Calculated properties

Calculations on monoclinic TiSb3P (space group Pm, No. 6) with GGA-PBEsol (remark: doubtful: the cell and its end members may not have kept one structure) yield an enthalpy of mixing ΔH_mix from the Cmmm end members TiP4 and TiSb4 of 42.55 meV/atom.